When Bi on Ge's site next to C on Ge's site in diamond-cubic Ge (Fd-3m) (at the measured lattice, charge 0, spin 1/2, about C3v symmetry, nucleus: Ge with 4 Ge at 2.45 Å, 10.5 Å from the atom with the most spin, mean of 3 alike) is calculated with HSE (remark: the isotropic part lacks core polarization), the ⁷³Ge principal hyperfine coupling constant of smallest magnitude is -6.21 MHz, the ⁷³Ge hyperfine principal value A2 (ordered by magnitude) is -6.28 MHz and the principal ⁷³Ge HFCC of greatest magnitude is -7.03 MHz.